Computed values

Q: What does MACE-MPA-0 (machine-learned potential) give for Co6PdPtSi8 (R3)?
A: The modulus of rigidity (Hill average) is 84.07 GPa, the Young's modulus E in the Hill approximation is 224.3 GPa, the c11 is 340.2 GPa, the c12 is 166.5 GPa, the c13 is 161.9 GPa and the c33 is 367.4 GPa.